First-principles data

BaSr3O3 (R3m) by LAK -> ΔE_mix vs. P-43m Ba4O3 and P-43m Sr4O3 8.275 meV atom⁻¹